First-principles data

When rhombohedral Y₂Ir₃Al intermetallic (space group R-3m, No. 166) is calculated with r2SCAN meta-GGA, the shear elastic modulus is 69 GPa and the E-modulus is 183 GPa.

We ran r2SCAN meta-GGA on high-temperature BaSiO₃ and found that its magnetization M is 0.00 μB/atom.

When MnCd15Sn16As24P8 (space group P1) is calculated with a learned potential, Reuss's bound at 300 K, on a structure that the potential relaxed and DFT didn't, the bulk modulus in the Reuss approximation at room temperature computed with a machine-learned force field is 61.9 GPa.

When rhombohedral GaGeSe (space group R-3m, No. 166) (scheme: MBD-FI, parts: layers) is calculated with HSE06 without dispersion (on r2SCAN+D4's structures), the exfoliation energy (HSE06, no vdW correction) is -1.0 meV Å⁻².

We ran r2SCAN+rVV10 on tetragonal Sm₂Au₂Hg intermetallic (space group P4/mbm, No. 127) and found that its density ρ is 12.49 g/cm3, its energy relative to competing phases is 1 meV per atom and its density of states at the Fermi energy is 0.75 per eV per atom.

We ran r2SCAN meta-GGA on orthorhombic SrCd₄Sn₂ intermetallic (space group Cmmm, No. 65) and found that its formation energy per atom is -0.25 eV atom⁻¹.

When triclinic Mg₈ZnN₆ (magnesium zinc nitride) (space group P-1, No. 2) is calculated with r2SCAN meta-GGA, the formation energy per atom is -0.76 eV atom⁻¹.

When the (110) facet of tetragonal Sc₂NiAg intermetallic (space group P4/mmm, No. 123) (without spin polarization) is calculated with r2SCAN meta-GGA, the surface energy is 1.26 J m-2.